Simulation summary

With r2SCAN, we obtain for RuIr2Si2 in P-3m1 an atomic volume of 14.0 Å^3/atom.
Calculations on In3Ga2AsSb4 in R3m (uniaxial strain ∥ [0001]: -2.25%) with HISS+SOC yield an atomic volume of 30.2 Å^3/atom.
With LDA, we obtain for Zn2Sn2Sb3P in C2 an atomic volume of 27.7 Å^3/atom.
Calculations on Ga3AlNSbAs2 in Pm with r2SCAN+D4 yield an atomic volume of 20.3 Å^3/atom.